Calculations on orthorhombic Ni3K2Te4 [Fmmm] with r²SCAN+rVV10 yield an n-type DOS effective mass of 0.98 mₑ, a Nc at 300 K of 2.4e+19 per cm³, an energy difference between the first and second conduction bands of 0.86 eV, a hole effective mass of 0.72 mₑ, a hole density-of-states effective mass of 1.3 mₑ and a Nv at 300 K of 3.9e+19 per cm³.
Calculations on triclinic W2CuBiO8 [P-1] with r2SCAN yield an n-type DOS effective mass of 3.5 mₑ, a Nc at 300 K of 1.6e+20 per cm³, an energy difference between the first and second conduction bands of 0.33 eV, a hole effective mass of 4.7 mₑ, a hole density-of-states effective mass of 6.2 mₑ and a Nv at 300 K of 3.8e+20 per cm³.